First-principles data

With r²SCAN, we obtain for an O atom (bonded to 1 Ga and 3 Zn; 3.10 Å from the defect) at an O vacancy (charge 0; the missing O was bonded to 2 In and 2 Zn; nearest metals Zn at 1.4 Å, In at 1.8 Å, Zn at 2.3 Å, In at 3.1 Å and Zn at 3.2 Å) in amorphous mixed oxide of indium, gallium and zinc in the atomic proportions 1:3:2 (remark: not checked against measurements; a learned potential made the glass; with the core hole its sign may differ) an O 1s binding energy shift without final-state effects, relative to the O average in the defect-free film of 0.50 eV and a defect-induced initial-state shift in the O 1s binding energy of the same atom of -0.07 eV.
Calculations on an O atom (bonded to 2 In and 1 Ga; 3.24 Å from the defect) at an O vacancy holding one H (charge -1; as H on metal; the missing O was bonded to 2 In and 2 Ga; nearest metals In at 1.6 Å, In at 2.1 Å, Ga at 2.2 Å, Ga at 2.3 Å and Zn at 3.4 Å) in amorphous In-Ga-Zn oxide (In:Ga:Zn = 2:3:1) with r²SCAN (remark: not checked against measurements; a learned potential made the glass; metals trap two of the electrons, and in HSE06 such forms are almost never as stable as charge +1; without the cell's charged background, about 0.2 eV higher per unit of positive charge; with the core hole its sign may differ) yield an O 1s binding energy shift without final-state effects, relative to the O average in the defect-free film of -0.01 eV and a defect-induced initial-state shift in the O 1s binding energy of the same atom of -0.03 eV.
Calculations on an O atom (of a hydroxyl; neighbours Ga at 1.86 Å (which has 5 O), Ga at 1.96 Å (6 O); H at 1.014 Å; 1.01 Å from the defect) at an O vacancy holding two H (charge +2; as one H on metal and a hydroxyl; the missing O was bonded to 1 In and 2 Ga; nearest metals Ga at 1.8 Å, Ga at 2.0 Å, In at 2.6 Å, In at 3.3 Å and In at 3.3 Å) in amorphous indium gallium oxide with an atomic In:Ga ratio of 2:1 with r²SCAN (remark: not checked against measurements; a learned potential made the glass; includes a lasting rearrangement of the glass; without the cell's charged background, about 0.2 eV higher per unit of positive charge; with the core hole its sign may differ) yield an O 1s binding energy shift without final-state effects, relative to the O average in the defect-free film of 0.53 eV and a defect-induced initial-state shift in the O 1s binding energy of the same atom of 0.83 eV.
With r²SCAN, we obtain for an O atom (bonded to 3 Ga; 3.82 Å from the defect) at an O vacancy (charge 0; the missing O was bonded to 1 In and 2 Ga; nearest metals Ga at 1.3 Å, In at 1.9 Å, Ga at 2.0 Å, Zn at 3.3 Å and Ga at 3.4 Å) in amorphous mixed oxide of indium, gallium and zinc in the atomic proportions 1:4:1 (remark: not checked against measurements; a learned potential made the glass; with the core hole its sign may differ) an O 1s binding energy shift without final-state effects, relative to the O average in the defect-free film of -0.49 eV and a defect-induced initial-state shift in the O 1s binding energy of the same atom of 0.27 eV.
Calculations on an O atom (bonded to 2 Ga and 1 Zn; 2.79 Å from the defect) at interstitial H (charge -1; as H on metal; nearest metals Ga at 1.6 Å, Ga at 2.7 Å, Ga at 3.2 Å, Ga at 3.2 Å and Zn at 3.4 Å) in amorphous gallium zinc oxide with an atomic Ga:Zn ratio of 5:1 with r²SCAN (remark: not checked against measurements; a learned potential made the glass; usually not the lowest form at this charge; includes a lasting rearrangement of the glass; without the cell's charged background, about 0.2 eV higher per unit of positive charge; with the core hole its sign may differ) yield an O 1s binding energy shift without final-state effects, relative to the O average in the defect-free film of -0.65 eV and a defect-induced initial-state shift in the O 1s binding energy of the same atom of -0.01 eV.
Calculations on an O atom (bonded to 1 Ga and 2 Zn; to 1 Ga and 3 Zn without the defect; 2.72 Å from the defect) at an O vacancy with one H 3.6 Å away (charge -1; as H on metal; the missing O was bonded to 2 In and 1 Ga; the metals nearest to the vacant site are Zn at 1.5 Å, In at 1.9 Å, Zn at 2.1 Å, Zn at 2.6 Å and Ga at 3.0 Å) in amorphous phase of InGaZnO4 (270 K/ps quench) with r²SCAN (remark: not checked against measurements; a learned potential made the glass; metals trap two of the electrons, and in HSE06 such forms are almost never as stable as charge +1; includes a lasting rearrangement of the glass; without the cell's charged background, about 0.2 eV higher per unit of positive charge; with the core hole its sign may differ) yield an O 1s binding energy shift without final-state effects, relative to the O average in the defect-free film of -0.47 eV and a defect-induced initial-state shift in the O 1s binding energy of the same atom of 0.22 eV.
Calculations on an O atom (bonded to 1 In and 2 Ga; 3.61 Å from the defect) at interstitial H (charge -1; as H on metal; nearest metals In at 1.9 Å, In at 2.0 Å, Ga at 3.2 Å, Ga at 3.2 Å and In at 3.5 Å) in amorphous indium gallium oxide with an atomic In:Ga ratio of 1:2 with r²SCAN (remark: not checked against measurements; a learned potential made the glass; usually not the lowest form at this charge; includes a lasting rearrangement of the glass; without the cell's charged background, about 0.2 eV higher per unit of positive charge; with the core hole its sign may differ) yield an O 1s binding energy shift without final-state effects, relative to the O average in the defect-free film of 0.27 eV and a defect-induced initial-state shift in the O 1s binding energy of the same atom of 0.08 eV.
With r²SCAN, we obtain for an O atom (neighbours Ga at 1.85 Å (which has 5 O), Zn at 1.88 Å (4 O), Zn at 1.95 Å (4 O)) in amorphous gallium zinc oxide with an atomic Ga:Zn ratio of 2:1 (quenched, defect-free, sample ID 7) (remark: not checked against measurements; a learned potential made the glass) an O 1s binding energy shift without final-state effects, relative to the O average in the defect-free film of -0.72 eV.